Relaxed structures from a DFT study of the reaction chd* → cyclo[CH2CHCHCHCHCH]* + H* on Mo(110) precovered with 1.8 CH2CHCHCH2 per nm²

They can include metastable forms and reference structures, such as a clean host or a free molecule. Learned potentials proposed many of the starting structures, and made any amorphous part.

A slab (C8H12Mo64), relaxed in rev-vdW-DF2 with the first 32 atoms held:
84
Lattice="10.9074 0 0 -3.6358 10.2836 0 0 0 25" pbc="T T F"
Mo 0 0 6
Mo 2.727 0 6
Mo 5.454 0 6
Mo 8.181 0 6
Mo -0.909 2.571 6
Mo 1.818 2.571 6
Mo 4.545 2.571 6
Mo 7.272 2.571 6
Mo -1.818 5.142 6
Mo 0.909 5.142 6
Mo 3.636 5.142 6
Mo 6.363 5.142 6
Mo -2.727 7.713 6
Mo 0 7.713 6
Mo 2.727 7.713 6
Mo 5.454 7.713 6
Mo 0.909 1.285 8.226
Mo 3.636 1.285 8.226
Mo 6.363 1.285 8.226
Mo 9.089 1.285 8.226
Mo 0 3.856 8.226
Mo 2.727 3.856 8.226
Mo 5.454 3.856 8.226
Mo 8.181 3.856 8.226
Mo -0.909 6.427 8.226
Mo 1.818 6.427 8.226
Mo 4.545 6.427 8.226
Mo 7.272 6.427 8.226
Mo -1.818 8.998 8.226
Mo 0.909 8.998 8.226
Mo 3.636 8.998 8.226
Mo 6.363 8.998 8.226
Mo 5.453 0.02 10.434
Mo 1.833 2.598 10.433
Mo 4.567 2.568 10.445
Mo 2.735 0.013 10.488
Mo 8.174 0.007 10.472
Mo 10.88 0.008 10.458
Mo -0.902 2.571 10.464
Mo 7.3 2.56 10.492
Mo 0.886 5.147 10.453
Mo 6.368 5.134 10.463
Mo 9.081 5.138 10.463
Mo 3.632 5.154 10.477
Mo -0.001 7.712 10.476
Mo 2.708 7.747 10.467
Mo 5.443 7.689 10.458
Mo 8.18 7.703 10.451
Mo 3.643 1.252 12.637
Mo 6.335 1.28 12.601
Mo 2.782 3.848 12.566
Mo -0.013 3.934 12.611
Mo 5.456 3.855 12.612
Mo 8.189 3.857 12.617
Mo 4.575 6.402 12.598
Mo 7.261 6.408 12.625
Mo -0.99 6.519 12.639
Mo -1.873 9.009 12.626
Mo 3.557 9.001 12.565
Mo 6.331 8.956 12.576
Mo 0.914 1.299 12.676
Mo 1.823 6.401 12.677
Mo 9.118 1.246 12.759
Mo 0.872 8.976 12.771
C 1.483 4.786 14.351
C 0.52 7.096 14.544
C 1.1 0.298 14.573
C 2.2 1.278 14.589
H 0.474 4.307 14.623
C 5.87 10.198 14.57
C -0.267 0.82 14.738
H -0.522 6.633 14.66
H 6.15 9.101 14.673
H 3.199 0.813 14.787
H 2.296 4.156 14.788
C 1.599 6.174 14.827
C 0.587 8.521 14.924
H -2.351 9.513 14.851
H 8.631 0.074 15.213
H 2.057 2.156 15.23
H -0.389 1.692 15.391
H -0.315 8.905 15.415
H 2.403 6.458 15.512
H 1.488 8.793 15.494
